formula  case  theory  remark  thermochemical threshold energy at 0 K [eV]
gas-phase dissociative electron attachment e⁻ + SnMe3(OiPr) → SnMe2(OiPr) + CH3⁻  -  ωB97M-V//ωB97X-D3(BJ)  not checked against measurements  2.89
gas-phase dissociative electron attachment e⁻ + AlCl2(hfac) → AlCl2⁻ + hfac  hfac: hexafluoroacetylacetonato  PBE0-D3(BJ)//ωB97X-D3(BJ)  not checked against measurements  3.53
gas-phase ion-pair formation e⁻ + YHEt2 → YEt2⁺ + H⁻ + e⁻  -  r²SCAN-D4//ωB97X-D3(BJ)  not checked against measurements  7.44
the gas-phase dissociative ionization e⁻ + SeO2Br2 → SeO2Br⁺ (rearranged) + Br + 2 e⁻  -  r²SCAN-D4//ωB97X-D3(BJ)  not checked against measurements  10.72
the gas-phase dissociative ionization e⁻ + ZrClBr → ZrCl⁺ + Br + 2 e⁻  -  ωB97M-V//ωB97X-D3(BJ)  not checked against measurements  11.14
gas-phase dissociative ionization e⁻ + CoCp(CO)(N2) → CoCp(N2)⁺ + CO + 2 e⁻  -  B2GP-PLYP-D3(BJ)//ωB97X-D3(BJ)  not checked against measurements; a ground state's spin is unsure  9.34
the gas-phase dissociative ionization e⁻ + Ga(OEt) → Ga⁺ + OEt + 2 e⁻  -  PBE0-D3(BJ)//ωB97X-D3(BJ)  not checked against measurements; a structure keeps a stray imaginary mode  9.91
gas-phase dissociative electron attachment e⁻ + dmp → CH2NMe2⁻ + C2H4  parent molecule: 3-dimethylaminopropyl radical  r²SCAN-D4//ωB97X-D3(BJ)  not checked against measurements  1.09
gas-phase dissociative electron attachment e⁻ + In(hfac) → In⁻ + hfac  hfac: hexafluoroacetylacetonato  r²SCAN-D4//ωB97X-D3(BJ)  not checked against measurements; an atom's spin-orbit lowering may be too small  3.82
the gas-phase ion-pair formation e⁻ + InMe(NH3) → In(NH3)⁺ + CH3⁻ + e⁻  -  r²SCAN-D4//ωB97X-D3(BJ)  not checked against measurements  7.22
gas-phase electron-impact dissociative ionization SiF2(NH3) + e⁻ → F⁺ + SiF(NH3) + 2e⁻  -  CCSD(T)//ωB97X-D3(BJ)  not checked against measurements  23.84
gas-phase dissociative ionization e⁻ + GaCl(NMe2)2 → GaCl(NMe2)⁺ + NMe2 + 2 e⁻  -  PBE0-D3(BJ)//ωB97X-D3(BJ)  not checked against measurements  10.19
Pd⁺ + Br⁻ ion-pair channel in gas-phase electron–PdBr collisions  -  CCSD(T)//ωB97X-D3(BJ)  not checked against measurements; includes a large, rough spin-orbit shift  7.38
gas-phase electron-impact dissociative ionization NbOBr2 + e⁻ → Br⁺ + NbOBr + 2e⁻  -  r²SCAN-D4//ωB97X-D3(BJ)  not checked against measurements  16.08
gas-phase dissociative electron attachment e⁻ + Ru(allyl)(CO)3 → Ru(allyl)(CO)2⁻ + CO  -  ωB97M-V//ωB97X-D3(BJ)  not checked against measurements  -0.54
the gas-phase dissociative electron attachment e⁻ + SiF(OMe) → Si(OMe)⁻ + F  -  PBE0-D3(BJ)//ωB97X-D3(BJ)  not checked against measurements  5.73
the gas-phase ion-pair formation e⁻ + Ru(EtCp)Me → Ru(EtCp)⁺ + CH3⁻ + e⁻  -  B2GP-PLYP-D3(BJ)//ωB97X-D3(BJ)  not checked against measurements  8.45
gas-phase ion-pair formation e⁻ + CoCp(N2) → Co(N2)⁺ + Cp⁻ + e⁻  -  r²SCAN-D4//ωB97X-D3(BJ)  not checked against measurements  9.30
gas-phase CF⁺ formation via e⁻ + C2F3 → CF2 + CF⁺ + 2e⁻  parent molecule: trifluorovinyl radical  CCSD(T)//ωB97X-D3(BJ)  not checked against measurements  11.75
reaction W(CO)3(N2)(g) + e⁻ → W(CO)2(N2)⁻(g) + CO(g)  -  B2GP-PLYP-D3(BJ)//ωB97X-D3(BJ)  not checked against measurements  0.75
gas-phase dissociative electron attachment e⁻ + InMe2Et → InMe2⁻ + C2H5  -  PBE0-D3(BJ)//ωB97X-D3(BJ)  not checked against measurements  1.19
dissociative electron attachment to gas-phase GeH2F yielding GeHF⁻ + H  -  PBE0-D3(BJ)//ωB97X-D3(BJ)  not checked against measurements  0.84
gas-phase dissociative electron attachment e⁻ + AuMe(PF3) → Au(PF3)⁻ + CH3  -  ωB97M-V//ωB97X-D3(BJ)  not checked against measurements  1.43
the gas-phase dissociative electron attachment e⁻ + InMe(acac) → InMe⁻ + acac  acac: acetylacetonato  PBE0-D3(BJ)//ωB97X-D3(BJ)  not checked against measurements  2.16